crystal & symmetry & functional & result \\
\hline
monoclinic Np(PO$_4$)F & No. 14 & r2SCAN & neptunium phonon band centre 131 cm-1; phosphorus phonon band centre 644 cm-1; oxygen phonon band centre 489 cm-1; fluorine phonon band centre 245 cm-1 \\
orthorhombic YNiGe$_3$ & No. 65 & r2SCAN & yttrium phonon band centre 139 cm-1; nickel phonon band centre 208 cm-1; germanium phonon band centre 166 cm-1 \\
monoclinic Y$_2$SnTe$_4$ & No. 12 & r2SCAN+rVV10 & yttrium phonon band centre 127 cm-1; tin phonon band centre 74 cm-1; tellurium phonon band centre 93 cm-1 \\
orthorhombic Sc$_2$InIrO$_8$ & No. 65 & r2SCAN & scandium phonon band centre 255 cm-1; indium phonon band centre 157 cm-1; iridium phonon band centre 213 cm-1; oxygen phonon band centre 428 cm-1 \\